Computed values

Compound; System; Functional; Remark; Energy above the bulk rutile polymorph (P42/mnm) plus free H₂O at 0 K [meV per cation]
10-cation-layer rutile (P42/mnm) TiO₂(001) slab in vacuum; 2×2 cell, with 2 H2O taken up on each face per 84 Å² cell; r2SCAN+rVV10; "not checked against measurements; these methods wrongly put other TiO2 phases below rutile"; 295.3